DFT results

DFT-PBEsol gives orthorhombic HNa5Sb2 in Amm2 a volumetric mass density of 2.63 g/cc.